When tetraisopropoxohafnium adsorbed on a full inhibitor layer of acetic acid (bound by AcOH → C2H3O2* + ½ H2; 6.7 per nm²) on clean Cu(111) surface (surface cell area 1.48 nm²) is calculated with r2SCAN+rVV10 (remark: not checked against measurements), the ΔE_ads for the molecularly adsorbed state (negative = stable) is -0.82 eV.
We ran rev-vdW-DF2//r2SCAN+rVV10 on RuO4 adsorbed on a full inhibitor layer of octylphosphonic acid (bound by OctPO3H2 → PC8H18O3* + ½ H2; 5.7 per nm²) on clean Ru(0001) surface (surface cell area 1.57 nm²) (remark: not checked against measurements; includes a rearrangement of the surface) and found that its ΔE_ads for the molecularly adsorbed state (negative = stable) is -0.81 eV.
When AlCl3 adsorbed on a full inhibitor layer of aniline (bound by aniline → C6H6N* + ½ H2; 2.7 per nm²), less one molecule per cell, on clean W(110) surface (surface cell area 1.48 nm²) is calculated with rev-vdW-DF2//r2SCAN+rVV10 (remark: not checked against measurements), the ΔE_ads for the molecularly adsorbed state (negative = stable) is -3.07 eV.
We ran rev-vdW-DF2//r2SCAN+rVV10 on tetrakis(dimethylamido)hafnium adsorbed on a full inhibitor layer of HCOOH (bound by HCOOH + OH* → CHO2* + H2O; 6.7 per nm²) on a-HfO2 slab with 6.7 surface OH per nm² (surface cell area 1.19 nm²) (remark: not checked against measurements; one patch of a glass that a learned potential made) and found that its ΔE_ads for the molecularly adsorbed state (negative = stable) is -0.99 eV.